Computed values

When B on Ga's site next to Fe on Ga's site in wurtzite GaN (P63mc) (charge 0, C1 symmetry, local vibrational mode: the highest of 7) is calculated with DFT (r2SCAN) (remark: may lie within the host's longitudinal optical band), the share of the mode's kinetic energy (on the defect's B) is 0.37, the share of the mode's kinetic energy (on an N 1.68 Å from the defect's B) is 0.13, the share of the mode's kinetic energy (on an N 1.66 Å from the defect's B) is 0.11, the share of the mode's kinetic energy (on an N 1.67 Å from the defect's B) is 0.11 and the angle of the motion from the c axis (for the defect's B) is 73 degrees.